{"compound": "Al5P4As", "space_group": "I-4m2, No. 119", "system": "pressure: 1 GPa", "method": "PBEsol+D3", "computed bandgap [eV]": 1.36}
{"compound": "AlIn2ScN4", "space_group": "R3m, No. 160", "method": "MACE-MPA-0 (machine-learned potential)", "compression modulus [GPa]": 190}
{"compound": "SnCu2MgTe4", "space_group": "I-42m, No. 121", "method": "HSE06", "remark": "doubtful", "me* [mₑ]": 0.12}
{"compound": "AgNaS", "space_group": "P63/mmc, No. 194", "method": "PBEsol", "softest optical mode frequency at q = 0 (negative if unstable) [cm-1]": 51.51}
{"compound": "10H-silicon carbide", "space_group": "P3m1, No. 156", "system": "+1% axial strain along [0001] at fixed cross-section", "method": "Tersoff (force field)", "total energy per atom referenced to zero strain [meV/atom]": 1.732, "uniaxial stress (+ tensile, − compressive) [GPa]": 5.322}
{"compound": "ZnMgCd4Se5Te", "space_group": "Cm, No. 8", "method": "r2SCAN0+SOC", "computed lowest direct bandgap [eV]": 2.460}
{"compound": "CsK2ScP2O8", "space_group": "P-3m1", "system": "+1.2% uniaxial strain along [11-20]", "method": "r2SCAN", "total energy per atom referenced to zero strain [meV/atom]": 0.880, "uniaxial stress (+ tensile, − compressive) [GPa]": 1.601}
{"compound": "CoW", "space_group": "Pmma, No. 51", "method": "LDA", "softest optical mode frequency at q = 0 (negative if unstable) [cm-1]": 68.02}